First-principles data

## P at the Σ13 (320) symmetric tilt grain boundary about [001] in fcc Cu, substituting on the most open Cu site, one solute atom per 0.69 nm²
DFT-r2SCAN results
remark: this method missed its lab check
impurity segregation energy with respect to the substitutional position in bulk Cu (negative = attractive): 0.09 eV